{"compound": "4H-silicon carbide", "system": "complex formed by phosphorus substituting for silicon and a carbon antisite on the silicon site, 4H polytype, -1 charge state, C1 symmetry", "method": "HSE06 at r2SCAN's lattice", "remark": "further local modes may be missing", "length of the shortest P–C bond at the defect center [angstrom]": 1.705, "average distance between the defect C atom and 3 neighboring C atoms [angstrom]": 1.601}